{"formula": "NaLiBe2P2 (sodium lithium beryllium phosphide)", "sg": "P-3m1", "case": "(11-20) face, 5.5 Å slab", "xc": "PBEsol", "average nearest-neighbour interatomic distance [Å]": 2.312, "slab thickness between the outermost nuclei [Å]": 3.893, "minimum distance between any two atoms [Å]": 2.091}
{"formula": "CuAg5Sn2Sb2", "sg": "Pm", "xc": "optB88-vdW", "density of states within about 0.4 eV of the Fermi energy [states/eV per atom]": 0.377}
{"formula": "La-Sc-Cu compound LaScCu4", "sg": "P6/mmm", "case": "(10-10) face, 11.0 Å slab", "xc": "r2SCAN", "density of states within about 0.2 eV of the Fermi energy [states/eV per atom]": 0.695}
{"formula": "ZrHf3S7Se", "sg": "P3m1", "case": "phosphorus incorporated on the sulfur sublattice (PS) (site 1 of 7), substitution level 1/28", "xc": "LDA", "remark": "doubtful: it includes the strain energy of another functional's geometry", "substitution energy E_sub [eV]": 2.62}
{"formula": "Ti-Ni-Al compound Ti2NiAl3", "sg": "P6_3/mmc", "case": "(10-10) face, 8.8 Å slab", "xc": "PET-OMat-S (machine-learned potential)", "specific surface energy [J m⁻²]": 1.62}
{"formula": "AlGa5N4P2", "sg": "P3", "case": "neutral nitrogen vacancy (VN) (next to 1 Al and 3 Ga), 36-atom host supercell", "xc": "LDA", "remark": "doubtful", "total magnetization of the cell [Bohr magnetons]": 0.160, "max. atomic spin moment ms [Bohr magnetons]": 0.044}
{"formula": "MgPbSnS3 (magnesium lead tin sulfide)", "sg": "P3m1", "case": "aluminum incorporated on the tin sublattice (AlSn), substitution level 1/4", "xc": "r2SCAN", "cell length a [Å]": 3.957, "cell length c [Å]": 10.13, "mean dopant-site bond length (CN = 6) [Å]": 2.593, "atomic volume change ΔΩ/Ω0 [%]": -0.949}
{"formula": "Pb6Se5Te", "sg": "P-3m1", "xc": "PBEsol", "Hill-averaged shear modulus GH [GPa]": 29.51, "E_VRH [GPa]": 74.41, "elastic stiffness coefficient c11 [GPa]": 89.60, "elastic stiffness coefficient c12 [GPa]": 25.57, "elastic stiffness coefficient c13 [GPa]": 40.62}